Task: estimate the r2SCAN result for the recoil ejection of Ga from the surface of adsorbate-free GaAs(110) (PKA: Ga, 3 Ga-As bonds to the surface, depth 0.66 Å below the highest atom, polar angle 25° from the outward normal, random unblocked azimuth, 1.35 nm² cell, 0 K) (remark: not checked against measurements).
Answer: frozen-geometry removal energy E_rem of neutral Ga 5.77 eV

Q: What does r2SCAN give for a Ge dangling bond (back-bonds to two Ge and one Si) near the interface of SiO2 on strain-relaxed Si0.25Ge0.75(001) (0.5 Å into the Si0.25Ge0.75 from interface 2, total charge 0, reaction: Ge• + H2O → Ge-OH + H) (remark: one path at one site in one model; the released atom ends up bonded, not free; an end point may not be fully relaxed; the path dips below its end; not checked against measurements)?
A: The EFS relative to neutral DB + H2O(g) is 1.28 eV.

Task: estimate the B3LYP-D4/C-PCM result for F⁻-induced Ge-Ge bond breaking in Ge(GeH3)(OH)2-GeH3 (a germanium cluster model) in water (6 additional explicit water molecules, 1 M etchant, associative mechanism) (remark: this method missed its lab check; ωB97M-V's barriers for Ge and SiGe are far above those from measured etch rates).
Answer: ΔG at 25 °C from the lower to the upper of the two points defining the ωB97M-V barrier 109.0 kJ mol⁻¹

Task: estimate the DD-RSH-CAM result for Pt on Zn's site in MgZnO2 in Pmc21 (an ordered alloy).
Answer: d_min(Pt–O), q = +3 1.87 Å, Pt dopant offset from the lattice site at q = +3 0.30 Å, d_min(Pt–O), q = +2 2.00 Å, Pt dopant offset from the lattice site at q = +2 0.28 Å, d_min(Pt–O), q = +1 2.04 Å and Pt dopant offset from the lattice site at q = +1 0.36 Å

Task: estimate the RPBE//rev-vdW-DF2 result for MoI4 on Al-precovered Mo(110) (14.3 Al/nm²) (1.12 nm² of surface per periodic cell) (remark: the same calculation in rev-vdW-DF2 missed its lab check on clean surfaces).
Answer: Ead (negative = bound) -2.63 eV

Q: What does r2SCAN+rVV10 give for a surface In atom (bonded to 5 O, and to O of the adsorbate; 1.3 Å below the adsorbate-free surface's top heavy atom) beside reacted acetylacetone (enol) (split into C5H7O2 (on In) and H (on O)) on hydroxylated bixbyite In2O3(111), with 3.4 bridging OH per nm² (coverage 0.56 per nm²) (remark: other products may be lower)?
A: The shortest In–O bond length is 2.10 Å, the maximum In–O bond length is 2.36 Å and the In(surface)-O(adsorbate) bond distance is 2.24 Å.

Task: estimate the r2SCAN result for a Zn atom (with a share of the trapped electrons; neighbours O at 1.99, 2.03 and 2.15 Å; nearest metal Zn at 2.41 Å; 2.61 Å from the defect) at interstitial H (charge -1; as a hydroxyl; nearest metals Zn at 2.6 Å, Zn at 2.6 Å, Zn at 2.6 Å, Ga at 2.6 Å and Zn at 2.8 Å) in amorphous In-Ga-Zn oxide (In:Ga:Zn = 1:3:6) (remark: not checked against measurements; a learned potential made the glass; it may ionize in a larger cell; metals trap two of the electrons, and in HSE06 such forms are almost never as stable as charge +1; includes a lasting rearrangement of the glass; without the cell's charged background, about 0.2 eV higher per unit of positive charge; with the core hole its sign may differ).
Answer: initial-state zinc 1s core-electron binding energy minus its mean value in the film without defects 0.81 eV and Zn 1s binding energy shift in the initial-state approximation, relative to the same atom without the defect 0.68 eV

Task: estimate the HSE06 result for a substitutional strontium impurity at the hafnium site (Sr_Hf) in ordered Hf0.5Zr0.5O2 in P21 (atomically ordered alloy).
Answer: d_min(Sr–O), q = 0 2.32 Å, Sr dopant offset from the lattice site at q = 0 0.25 Å, d_min(Sr–O), q = -2 2.25 Å and Sr dopant offset from the lattice site at q = -2 0.11 Å